{"formula": "shorted FeCAP made of (001)-oriented Pca21 Hf0.5Zr0.5O2 and Pd(111) electrodes", "case": "8 cation planes thick, ordered alloy, fcc Pd strained to fit the film, abrupt single-domain model, polarization counted from cubic fluorite", "xc": "RPBE on r2SCAN+rVV10 geometries", "remark": "the same calculation in HSE06 missed its lab check; the electrode is strained by up to 5.4%", "electron barrier (interface that the polarization points away from) [eV]": 2.12, "electron barrier (interface that the polarization points toward) [eV]": 2.75, "hole barrier (interface that the polarization points away from) [eV]": 2.03, "hole barrier (interface that the polarization points toward) [eV]": 1.41}
{"formula": "cation-codoped polar orthorhombic HfO2 containing Ba (3.12% of cation sites) and Mo (3.12% of cation sites)", "case": "stress-free, one quasi-random Hf30BaMoO64 cell, uniform polarization reversal with oxygen crossing the cation planes, through Pbcm", "xc": "r2SCAN+rVV10", "mean travel of the anions relative to the cations [Å]": 0.698, "effective charge of an anion over its travel [e]": -2.04}
{"formula": "In-Ga-Zn oxide (amorphous, 1:3:6 metal atomic ratio)", "case": "O atom (neighbours Ga at 1.96 Å (which has 4 O), Ga at 1.98 Å (4 O), Zn at 1.98 Å (4 O), Zn at 2.24 Å (4 O); 2.81 Å from the defect) at an O vacancy (charge +2; the missing O was bonded to 2 Ga and 2 Zn; nearest metals Zn at 2.1 Å, Ga at 2.5 Å, Zn at 2.5 Å, Ga at 3.3 Å and Ga at 3.3 Å), 1 eV broadening, energy scale calibrated to ZnO's measured peak", "xc": "r2SCAN with half a core hole", "remark": "such values missed their lab check; a learned potential made the glass; includes a lasting rearrangement of the glass", "onset of the O K-edge absorption (where the cross-section reaches 0.25 Mb) [eV]": 532.35, "centroid of the O K-edge absorption (over 528 to 548 eV) [eV]": 538.79, "peak energy of the O K-edge absorption (1st of 3 peaks) [eV]": 534.7, "peak energy of the O K-edge absorption (2nd of 3 peaks) [eV]": 537.8, "peak energy of the O K-edge absorption (3rd of 3 peaks) [eV]": 545.1}
{"formula": "*MoO2Cl2 → *MoOCl2 + *O on Mo(321) predosed with boron to 16.2 atoms nm⁻²", "case": "1.11 nm² cell", "xc": "harmonic transition-state theory on optB88-vdW//rev-vdW-DF2", "remark": "the same calculation in rev-vdW-DF2 missed its lab check on clean surfaces' barriers; the search may have missed a lower arrangement of the layer; may be too fast, as any rise to the separated fragments isn't counted", "log10 of the reaction probability per collision from the gas (300 °C)": 0.0}